First-principles data

compound  symmetry  case  method  remark  result  measured
niobium cobalt boride (NbCo₃B₂)  P6/mmm, No. 191  -  PBEsol  -  ΔHf -0.5 eV atom⁻¹  -
scandium iridium cobalt germanide (ScIrCoGe)  F-43m, No. 216  in the unit cell of ScIrCoSn  r2SCAN+rVV10  -  computed bandgap 0.0 eV  -
ScPd5Ge2  Immm  -  PBEsol  -  cell volume per atom 16 A^3/atom  -
intermetallic Ca₂PdGa₃Al₄  P-4m2, No. 115  -  WC  -  ΔHf -0.4 eV atom⁻¹  -
Ge1 In1 Mn2  P4/mmm, No. 123  -  LDA  -  elastic constant C12 104.3 GPa; elastic constant C13 103.2 GPa; elastic constant C33 195.4 GPa; elastic constant C44 68.44 GPa; largest on-site spin moment 1.751 μ_B; magnetocrystalline anisotropy energy (positive for an easy axis) 0.061 meV/atom  -
cobalt telluride (CoTe₅)  Cmmm, No. 65  -  LDA  -  mean density of states in a window of roughly ±0.2 eV centred on EF 0.622 states/eV per atom  -
TaCdCu  P4/nmm  -  PBEsol  -  cell volume per atom 16 A^3/atom  -
Cd6 S1 Se4 Te1  P3m1, No. 156  -  r2SCAN  -  ΔHf -0.6 eV atom⁻¹  -
AuIF6  Immm  -  r2SCAN  -  directional harmonic mean hole mass ⟨1/mh*⟩⁻¹ 0.486 m₀  -
YbPt  Pm-3m  -  MS0  -  mean density of states in a window of roughly ±0.2 eV centred on EF 0.198 states/eV per atom; average band velocity magnitude at EF 2.957 10⁵ m/s  -
SrTiF6  Fm-3m  -  PET-OMat-S (machine-learned potential)  without LO-TO splitting  top zone-centre optical mode 617 cm-1  -
titanium iridium nickel silicide (Ti₃IrNi₃Si₅)  R3m, No. 160  -  r2SCAN  -  cell volume per atom 15 A^3/atom  -
Sr2LuFeO6  Fm-3m  +2% biaxial strain in the (001) plane  mBJ  not the ground state  largest on-site spin moment 2.444 μ_B  -
rhombohedral BaBiO3  R-3  -  MACE-MPA-0 (machine-learned potential)  -  ΔHf -2.0 eV atom⁻¹  -
intermetallic Ru₂CuAl₂Ga  I4/mmm, No. 139  -  PET-OMat-S (machine-learned potential)  -  Voigt–Reuss–Hill shear modulus 83.64 GPa; polycrystalline Young's modulus (Hill) 213.2 GPa; elastic constant C11 287.7 GPa; elastic constant C12 89.14 GPa; elastic constant C13 99.72 GPa; elastic constant C33 267.9 GPa  -
Sr3In2O5Te  P4/mmm  -  HSE06  -  ΔHf -2.1 eV atom⁻¹  -
Al1 Au1 Ge1 Se4  I-4, No. 82  -  HSE06  -  computed bandgap 1.9 eV  -
intermetallic AuCu₃  Pmm2, No. 25  -  WC  -  computed bandgap 0.0 eV  AuCu3 (phase not stated): band gap 0 eV (metallic, no gap)
intermetallic Sc₄Pd₂AgIn  R-3m, No. 166  +1% (11-20) biaxial strain, out-of-plane dimension fixed  r2SCAN  -  mean density of states in a window of roughly ±0.2 eV centred on EF 0.633 states/eV per atom; energy difference ΔE with respect to the unstrained lattice 2.427 meV/atom; mean biaxial stress (tension positive) 2.080 GPa  -
C₆H₄ClNO₂  P1, No. 1  P = 4 GPa  r2SCAN+D3(BJ)  -  computed bandgap 3.0 eV  -
ordered Hg₀.₅Zn₀.₅S₀.₇₅Se₀.₂₅  R3m, No. 160  -  PET-MAD-S 1.6+D3(BJ) (machine-learned potential)  without LO-TO splitting  top zone-centre optical mode 326 cm-1  -
intermetallic MoCd₁₂  Im-3, No. 204  -  MACE-MPA-0 (machine-learned potential)  -  longitudinal wave speed cL in a polycrystal 2.865 km/s; transverse wave speed cT in a polycrystalline solid 1.217 km/s; Debye temperature from elastic constants 145.4 K  -
intermetallic CoPd₃Pt₃  R3m, No. 160  -  SevenNet-0 (machine-learned potential)  -  Voigt–Reuss–Hill shear modulus 57.19 GPa; polycrystalline Young's modulus (Hill) 155.1 GPa; elastic constant C11 309.5 GPa; elastic constant C12 153.7 GPa; elastic constant C13 107.4 GPa; elastic constant C33 271.3 GPa  -
Fe3Ru4Si  I4/mmm  -  PBEsol+DMFT  -  largest long-lived d-shell local moment in the paramagnetic state 2.497 μ_B; maximum instantaneous local moment of a d shell 2.756 μ_B  -
strontium calcium arsenide (SrCa₂As₂)  P-3m1, No. 164  -  SevenNet-0 (machine-learned potential)  -  ΔHf -1.2 eV atom⁻¹  -
ordered Sn₀.₂₅Ge₀.₇₅S₀.₅Te₀.₂₅Se₀.₂₅  Cm, No. 8  P = 0.5 GPa  HSE06  -  computed bandgap 0.3 eV  -
P1 Sb2 Te4  R-3m, No. 166  -  r2SCAN+rVV10  -  mean density of states in a window of roughly ±0.2 eV centred on EF 0.526 states/eV per atom; elastic constant C11 40.17 GPa; elastic constant C12 62.63 GPa; elastic constant C13 23.90 GPa; elastic constant C33 36.81 GPa; elastic constant C44 -1.26 GPa  -
intermetallic Ni₅CoCu₄Bi₂  Cm, No. 8  -  HISS  -  mean density of states in a window of roughly ±0.4 eV centred on EF 0.255 states/eV per atom; electron spin polarization in an energy window around EF -4.21 %; largest on-site spin moment 1.982 μ_B  -
tantalum vanadium oxide (Ta₂VO₆)  P4₂/mnm, No. 136  -  r2SCANh  not the ground state  computed bandgap 1.1 eV  -
Be1 Cl6 Ge1 K1 Na1  R3, No. 146  -1% isotropic strain within the (0001) plane  HSE06  -  a-axis length 6.748 angstrom; c 22.27 angstrom; crystal density 2.022 g/cm^3; average nearest-neighbor distance 2.308 angstrom; shortest Na–X distance (X in the first shell) 2.862 angstrom; largest Na–ligand distance in the first coordination shell 2.923 angstrom  -
lanthanum nickel copper germanide (La₂NiCuGe₂)  P-6m2, No. 187  -  BEEF-vdW  -  mean density of states in a window of roughly ±0.2 eV centred on EF 0.627 states/eV per atom  -
MnO3Cl  Cmc21  at 6 GPa  LDA  -  cell volume per atom 12 A^3/atom  -